DFT results

Task: estimate the r2SCAN result for F_O in tetragonal ZnCr2O4 (I4_1/amd, #141) (1 of 16 replaced).
Answer: a-axis length 5.942 Å, length of lattice vector c 8.282 Å, mean dopant–neighbour distance over the 4 closest atoms 2.148 Å and lattice volume change on a per-atom basis 1.677 %

Task: estimate the PBE result for orthorhombic MgTe (Cmc2_1, #36) (with +1.5% equibiaxial strain applied parallel to (10-10)).
Answer: a-axis length 4.676 Å, b-axis lattice constant 7.864 Å and length of lattice vector c 7.611 Å

Task: estimate the PBEsol result for Mg4Ge4SN7 (P1) (close pair).
Answer: a-axis length 7.749 Å, b-axis lattice constant 7.854 Å, length of lattice vector c 8.602 Å and minimum distance between the two sulfur atoms 3.217 Å

Q: What does PBEsol give for Hf_Ti in B27 TiSi (12.5% Hf substitution)?
A: The a-axis length is 6.512 Å, the b-axis lattice constant is 3.639 Å, the length of lattice vector c is 5.000 Å, the mean dopant–neighbour distance over the 7 closest atoms is 2.662 Å and the lattice volume change on a per-atom basis is 2.126 %.

Q: What does PBEsol give for Bi_Cr in triclinic CrMn2Te3 (P-1, #2) (1 of 4 replaced)?
A: The a-axis length is 4.036 Å, the b-axis lattice constant is 6.288 Å, the length of lattice vector c is 10.87 Å, the mean dopant–neighbour distance over the 8 closest atoms is 3.098 Å and the lattice volume change on a per-atom basis is 7.819 %.

Task: estimate the r2SCAN result for orthorhombic Mg2HgZnO4 (Amm2, #38).
Answer: a-axis length 3.308 Å, b-axis lattice constant 7.863 Å, length of lattice vector c 8.429 Å, calculated density 5.734 g/cc, mean NN distance 1.990 Å and min. internuclear distance 1.939 Å

Task: estimate the PBE+D3(BJ) result for Au_Mg in trigonal MgAl2SiO6 (P-3m1, #164) (1 of 4 replaced).
Answer: a-axis length 2.925 Å, length of lattice vector c 13.98 Å, mean dopant–neighbour distance over the 6 closest atoms 2.216 Å and lattice volume change on a per-atom basis 1.949 %

Task: estimate the r2SCAN result for monoclinic ordered In0.75Al0.25N (Pm, #6).
Answer: a-axis length 5.552 Å, b-axis lattice constant 3.417 Å and length of lattice vector c 5.969 Å

Q: What does PBE give for trigonal Ti3Mo3Al2C4 (P3m1, #156)?
A: The a-axis length is 3.039 Å and the length of lattice vector c is 18.69 Å.

Q: What does PBEsol give for monoclinic In3GaAl2N6 (Cm, #8)?
A: The a-axis length is 17.26 Å, the b-axis lattice constant is 3.323 Å, the length of lattice vector c is 5.465 Å, the calculated density is 5.849 g/cc, the mean NN distance is 1.961 Å and the conventional unit cell angle β is 90.02 °.

Q: What does PBE give for Co2PtNi4 (C2/m)?
A: The a-axis length is 4.464 Å, the b-axis lattice constant is 2.577 Å, the length of lattice vector c is 14.49 Å, the calculated density is 10.97 g/cc, the mean NN distance is 2.484 Å and the average distance d_avg from Pt to the 12 nearest atoms is 2.632 Å.

Task: estimate the PBE result for Ta substituting for Zr (site 2 of 2) in Zr2GeSiO8 (I-4) (1 in 4).
Answer: a-axis length 4.850 Å, length of lattice vector c 10.50 Å, mean dopant–neighbour distance over the 8 closest atoms 2.180 Å and lattice volume change on a per-atom basis -1.187 %